DFT results

Calculations on Pt3Ru (space group Pmmm) with rMS-RPBEl yield a computed energy band gap of 0.0 eV.

Calculations on Ga4Au2Sc (space group R-3m) with GGA-PBEsol yield a computed energy band gap of 0.0 eV.

Calculations on ordered Rb0.5Li0.5I (space group Cmcm) with r2SCAN+D3(BJ) yield a computed energy band gap of 4.5 eV.

With B1WC, we obtain for ordered Mo0.5W0.5N2 (space group Pmm2) a computed energy band gap of 1.8 eV.

With r²SCAN, we obtain for full-Heusler SnRu2Zr (+1% (001) biaxial strain, out-of-plane dimension fixed) a computed energy band gap of 0.0 eV.

With MN15, we obtain for Zn3BeTe2S2 (space group C2) a computed energy band gap of 4.2 eV.

Calculations on ZnNaRbSe2 (space group I-4m2) with LDA yield a computed energy band gap of 1.2 eV.

With HISS, we obtain for LiY2AuO2Te2 (space group P-4m2) (+1.6% uniaxial strain along [100]) a computed energy band gap of 1.7 eV.